We ran the RPA on formation and cohesion (on r2SCAN's orbitals) on CaCl₂ (calcium dichloride) in P4₂/mnm, no. 136 and found that its ΔEf^RPA is -2.72 eV per atom and its RPA atomization energy per atom is 4.02 eV per atom. Experimentally, CaCl2 (Pnnm) has a formation enthalpy of -795.4 kJ/mol (298 K) and a cohesive energy of 1217.4 kJ/mol (298 K, standard enthalpy of atomisation).

We ran the RPA on formation and cohesion (on r2SCAN's orbitals) on Ti₈C₂N₃ in C2/m, no. 12 (remark: from hcp Ti) and found that its ΔEf^RPA is -1.21 eV per atom.